First-principles data

ωB97M-V//ωB97X-D3(BJ) predicts that the electron-induced loss of a singly charged chlorine cation from gas-phase SnFCl leaving neutral SnF and 2 free electrons (remark: not checked against measurements) has a 0 K thermochemical limit for the reaction of 17.02 eV.
PBE0-D3(BJ)//ωB97X-D3(BJ) predicts that the gas-phase dissociative electron attachment e⁻ + Rh(CNMe) → Rh + CNMe⁻ (as loosely held pieces) (CNMe: methyl isocyanide) (remark: not checked against measurements; a ground state's spin is unsure; an atom's spin-orbit lowering may be too small) has a 0 K thermochemical limit for the reaction of 2.46 eV.
ωB97M-V//ωB97X-D3(BJ) predicts that the gas-phase ion-pair formation e⁻ + Ir(acac) → Ir⁺ + acac⁻ + e⁻ (acac: acetylacetonato) (remark: not checked against measurements; includes a large, rough spin-orbit shift; a ground state's spin is unsure) has a 0 K thermochemical limit for the reaction of 9.24 eV.
PBE0-D3(BJ)//ωB97X-D3(BJ) gives the gas-phase dissociative ionization e⁻ + GeMe2(CF3) → GeMe(CF3)⁺ + CH3 + 2 e⁻ (remark: not checked against measurements) a 0 K thermochemical limit for the reaction of 10.81 eV.